Simulation summary

At the RPBE level, silicon dangling bond with two Si neighbors and one O neighbor, near the interface between Si(001) and SiO2 (1.2 Å into the Si from interface 1, total charge 0, reaction: Si-H + H2O → Si-OH + H2) (remark: one path at one site in one model; the products have a lower arrangement; not checked against measurements) shows a final-state energy relative to the isolated neutral passivated site and gas-phase H2O of 0.37 eV.